[r2SCAN] PtRh5S8 (F-43m): DOS at EF with SOC = 0.53 per eV per atom, cohesion energy calculated with SO coupling = 4.45 eV per atom